Computed values

rigid-ion Morse (force field) gives the (101̄1) face of hexagonal GeO₂ (slab thickness = 3.4 Å) a surface energy σ of 1.72 J m⁻². r2SCAN gives the (001) surface of IrBiTe (P213) (16.3 Å film) a surface energy σ of 0.90 J m⁻². HSEsol predicts that the (10-10) surface of Y3PdAl3Si2 (P-62m) (11.8 Å film) (remark: doubtful: it includes the strain energy of another functional's geometry) has a surface energy σ of 1.37 J m⁻². optB88-vdW gives the (110) face of BaLa₂Zn₃ (P4/mmm) (slab thickness = 10.7 Å) (remark: doubtful: it includes the strain energy of another functional's geometry) a surface energy σ of 0.99 J m⁻².